- lead lanthanum iron oxide PbLaFe2O6 [R32]: revTPSS (remark: doubtful: it includes the strain energy of another functional's geometry) formation energy -1.84 eV per atom